Simulation summary

GaAlAsSb [R3m], +1.6% biaxial strain in the (0001) plane; PBE+D4; E_strained − E_unstrained 5.106 meV per atom; mean in-plane stress (negative in compression) 1.913 GPa
ZrHf4S2Se8 [P-3m1, #164]; PBEsol (remark: doubtful: it includes the strain energy of another functional's geometry); formation energy -1.42 eV per atom
rutile SnO2; PBE0@PBE; computed energy band gap 3.48 eV [lab value: band gap 3.6 eV (0 K)]
MoPI [P-6m2, #187], under 4 GPa pressure; rev-vdW-DF2; mean atomic volume 19.5 Å^3/atom
FeCsS2 [Immm, #71], uniaxially strained by +1.5% along [010]; PBE (remark: doubtful: it relaxed to a cell whose proportions differ from the given one's by over 8%); harmonic mean of the directional hole effective masses 1.864 m₀; maximum atom-resolved spin moment 2.694 μ_B; E_strained − E_unstrained 0.610 meV per atom; uniaxial stress (+ tensile, − compressive) 0.426 GPa
NiIr2PtSi4 [Pm, #6]; PBE; electronic density of states near the Fermi level (within about 0.2 eV) 0.193 states/eV per atom
RuAl3Ta4 [Im-3m, #229]; PBE (remark: doubtful: the cell is unstable against strain in DFT); C11 105.7 GPa; C12 207.6 GPa; C44 40.59 GPa
OsBC [P-6m2]; RPBE; electronic density of states near the Fermi level (within about 0.2 eV) 0.668 states/eV per atom; average band velocity magnitude at EF 5.323 10⁵ m/s